DFT results

According to optB88-vdW//r2SCAN+rVV10, the reaction O-H* + Hf(OtBu)4 → O-Hf(OtBu)3* + tBuOH (Hf(OtBu)4 = tetrakis(tert-butoxo)hafnium) at a full inhibitor layer of acetic acid (bound by AcOH + OH* → C2H3O2* + H2O; 6.7 per nm²), less one molecule per cell, on a-HfO2 (6.7 OH/nm²) (1.19 nm² supercell) (remark: not checked against measurements; a higher saddle may lie on the way; a surface atom is drawn up, over an unknown barrier; an unconfirmed saddle; one patch of a glass that a learned potential made) has an apparent barrier (transition state vs. separated reactants) of -0.24 eV and a ΔE_TS, inhibited minus uninhibited surface, each at its best site of 1.81 eV.